r2SCAN+rVV10//rev-vdW-DF2 gives the surface reaction Ta(CH₃)₃Cl₂* + H* → Ta(CH₃)₂Cl₂* + CH₄* on the Si-terminated TaSi₂(101̄2) surface (remark: this method puts whole depositions too far uphill; the surface itself rearranges) a ΔE_rxn (species adsorbed separately) of -0.75 eV.

r2SCAN+rVV10//rev-vdW-DF2 predicts that the reaction Al(CH3)2BrCl* → Al(CH3)2Cl* + Br* on Al-terminated γ-TiAl(110) (remark: this method puts whole depositions too far uphill; the slab's lower magnetic state isn't used) has a ΔE_rxn (species adsorbed separately) of -0.20 eV.

RPBE//rev-vdW-DF2 predicts that the reaction chain-C6* → 2 CCC* on Si-terminated tetragonal WSi2(112) (chain-C6: a chain of bare carbon atoms) (remark: not checked against measurements; the surface itself rearranges) has a ΔE_rxn (species adsorbed separately) of 0.34 eV.

r2SCAN+rVV10//rev-vdW-DF2 predicts that the elementary step BHCl* + * → BH* + Cl* on Cu(111) (remark: not checked against measurements) has a ΔE_rxn (species adsorbed separately) of -0.12 eV.

HSE06-D3(BJ)//r2SCAN+rVV10 gives the reaction [C4H9O3P]H* + MoO2Cl2 → [C4H9O3P]MoO2Cl* + HCl at a full inhibitor layer of butylphosphonic acid (bound by BuPO3H2 + OH* → PC4H10O3* + H2O; 0.7 per nm²) on amorphous SiO₂ with a methylated surface, used as a model of SiOCH, having 2.8 Si-CH₃ and 1.4 OH per square nanometer (surface cell area 1.45 nm²) (remark: not checked against measurements; one patch of a glass that a learned potential made; the slab may have a lower form) a ΔE_rxn (separated reactants → separated products) of -0.26 eV.

optB88-vdW//rev-vdW-DF2 predicts that the reaction CH₃NC(CH₃)NCH* → CH₃NC(CH₃)N* + CH* on Ru/Si-terminated CsCl-type RuSi(110) (remark: not checked against measurements) has a ΔE_rxn (species adsorbed separately) of 0.11 eV.

optB88-vdW//rev-vdW-DF2 predicts that the reaction SiHCH₃* → CH₃* + SiH* on Si-terminated IrSi(011) (axes b < a < c) (remark: not checked against measurements) has a ΔE_rxn (species adsorbed separately) of 0.08 eV.

RPBE//r2SCAN+rVV10 predicts that the etch step *W + *O → WO(g) (the W is an adatom, and takes O from the terrace) on W(110) with a terrace O coverage of 0.9 nm⁻² (1.13 nm² supercell) (remark: not checked against measurements) has a ΔE to the adsorbed final state, prior to desorption of 0.81 eV and a ΔEr to the lowest-energy adsorbed product found of 0.36 eV.

r2SCAN+rVV10//rev-vdW-DF2 gives surface decomposition of AlI₄* to AlI₃* + I* on the Al termination of θ-CuAl₂(001) (remark: this method puts whole depositions too far uphill; an adsorbate has partly split) a ΔE_rxn (species adsorbed separately) of -0.32 eV.

optB88-vdW//r2SCAN+rVV10 gives the reaction RuO4 → RuO3* + O* at a full inhibitor layer of aniline (bound by aniline → C6H6N* + ½ H2; 1.9 per nm²), less one molecule per cell, on clean ruthenium (0001) surface (surface cell area 1.57 nm²) (remark: not checked against measurements; its electronic state is in doubt) a reaction energy to the adsorbed products, relative to the separated reactants of -4.86 eV.

optB88-vdW//rev-vdW-DF2 predicts that the reaction Al(N(CH3)2)3* + ScCp2Cl* → Al(N(CH3)2)3Cl* + ScCp2* on Al/Sc-terminated Al3Sc(111) (remark: this method puts whole depositions too far uphill) has a ΔE_rxn (species adsorbed separately) of 0.04 eV.

RPBE//rev-vdW-DF2 predicts that the reaction RhF* → Rh* + F* on Rh(111) precovered with 9.9 AlF per nm² (supercell area of 1.01 nm²) (remark: this method puts whole depositions too far uphill; the layer rearranges into a higher form than its reference, and a lower one may exist; an adsorbed state may be short-lived) has a ΔE_rxn (species adsorbed separately) of 0.98 eV.

optB88-vdW//rev-vdW-DF2 predicts that the reaction CH3CH* → CH3C* + H* on Si-terminated NbSi2(10-12) (remark: not checked against measurements) has a ΔE_rxn (species adsorbed separately) of -0.20 eV.

rev-vdW-DF2//r2SCAN+rVV10 gives the reaction O-H* + Ru(tmm)(CO)3 → O-Ru(CO)3(tmm·H)* (Ru(tmm)(CO)3 = tricarbonyl(trimethylenemethane)ruthenium) at a full inhibitor layer of butylphosphonic acid (bound by BuPO3H2 + OH* → PC4H10O3* + H2O; 3.4 per nm²), less one molecule per cell, on amorphous TiO₂ surface with an OH density of 4.1 nm⁻² (surface cell area 1.46 nm²) (remark: not checked against measurements; one patch of a glass that a learned potential made; the reference layer relaxed to a lower form) a reaction energy to the adsorbed products, relative to the separated reactants of 1.23 eV.

RPBE//rev-vdW-DF2 predicts that the reaction BCl3* → BCl2* + Cl* on Mo(110) (remark: not checked against measurements) has a ΔE_rxn (species adsorbed separately) of -0.86 eV.

optB88-vdW//rev-vdW-DF2 gives SiClI* dissociation to SiCl* + I* on Si-terminated RhSi(011), a MnP-type structure indexed with b < a < c (remark: not checked against measurements) a ΔE_rxn (species adsorbed separately) of 0.05 eV.

rev-vdW-DF2 on r2SCAN+rVV10 geometries gives the reaction Si-N + NH3 → Si-NH2 + H-N of one molecule with one Si-N bond in non-crystalline Hf₂Si₂O₅N₂ (attack at Si bearing 2 O and 2 N, one 1.7 Å bond chosen as representative, leaving N attached to 3 Si with its other bonds 122° and 123° from it) (remark: the same calculation in r2SCAN+rVV10 missed its lab check on reaction energies; a learned potential made the glass; other bonds change too; the search is unsure in glasses with a metal; the attacked bond doesn't fully break) a ΔEr with respect to the isolated gas molecule and the empty glass host (exothermic if < 0) of 0.80 eV.

ωB97M-V//r2SCAN+rVV10 predicts that the reaction [C6H5N]H* + Hf(NMe2)4 → [C6H5N]Hf(NMe2)3* + HNMe2 (Hf(NMe2)4 = tetrakis(dimethylamido)hafnium) at a full inhibitor layer of aniline (bound by aniline + OH* → C6H6N* + H2O; 3.9 per nm²) on amorphous Ta2O5 with 4.7 OH per nm² (1.27 nm² cell) (remark: not checked against measurements; one patch of a glass that a learned potential made; the slab has a lower form) has a ΔE_rxn (separated reactants → separated products) of 0.14 eV.

r2SCAN+rVV10//rev-vdW-DF2 predicts that Mo(NH₃)F₄* decomposition to Mo(NH₃)F₃* + F* over Mo/N-terminated β-Mo₂N(001) (remark: this method puts whole depositions too far uphill; may include the slab's own magnetism) has a ΔE_rxn (species adsorbed separately) of 0.60 eV.

rev-vdW-DF2 predicts that the reaction Ti(N(CH3)2)2(NH2)Cl2* → Ti(N(CH3)2)2Cl2* + NH2* on N/Ti-terminated TiN(100) (remark: this method puts whole depositions too far uphill) has a ΔE_rxn (species adsorbed separately) of 0.36 eV.

rev-vdW-DF2//r2SCAN+rVV10 gives the reaction O-H* + Hf(NEtMe)4 → O-Hf(NEtMe)3* + HNEtMe (Hf(NEtMe)4 = tetrakis(ethylmethylamido)hafnium) at a full inhibitor layer of (dimethylamino)trimethylsilane (bound by SiMe3(NMe2) + H* → SiC3H9* + C2H7N; 2.5 per nm²) on amorphous HfO₂ surface with an OH density of 6.7 nm⁻² (surface cell area 1.19 nm²) (remark: not checked against measurements; a surface atom is drawn up, over an unknown barrier; one patch of a glass that a learned potential made) a reaction energy to the adsorbed products, relative to the separated reactants of -0.19 eV.

rev-vdW-DF2 predicts that C54-TiSi₂(111), Si-terminated: cyclo[CH(SiI₃)CHCHCHCH]* → cyclo[CH(SiI₂)CHCHCHCH]* + I* (remark: not checked against measurements) has a ΔE_rxn (species adsorbed separately) of -1.04 eV.

optB88-vdW//r2SCAN+rVV10 predicts that the reaction [C4H4N]* + MoO2Cl2 → Cl* + [C4H4N]MoO2Cl at a full inhibitor layer of pyrrole (bound by pyrrole + OH* → C4H4N* + H2O; 2.7 per nm²), less one molecule per cell, on amorphous Al₂O₃ surface with an OH density of 7.2 nm⁻² (surface cell area 1.11 nm²) (remark: not checked against measurements; one patch of a glass that a learned potential made; the slab has a lower form) has a reaction energy to the adsorbed products, relative to the separated reactants of -0.02 eV and a ΔE_rxn (separated reactants → separated products) of 0.40 eV.

RPBE//rev-vdW-DF2 gives the surface reaction Al(Me-amd)Cl(ads) → AlCl(ads) + Me-amd(ads) on IrAl(110) with mixed Al/Ir termination (Me-amd: N,N'-dimethylacetamidinate) (remark: this method puts whole depositions too far uphill) a ΔE_rxn (species adsorbed separately) of -0.05 eV.